Computed values

Task: estimate the r²SCAN+rVV10 result for Hg10 Mg1 S8 Se4 Tc1(001) [P1].
Answer: surface formation energy 0.31 J/m^2

Task: estimate the r2SCAN meta-GGA result for Ge1 Ni3 Te2 [R3m] (spin-restricted).
Answer: mass density 7.38 g/cm3, cohesive energy 3.96 eV atom⁻¹ and Fermi-level density of states 0.512 per eV per atom
In experiments on Ge1 Ni3 Te2 (hexagonal, P63/mmc), the density is 7.89 g/cm³ (X-ray density).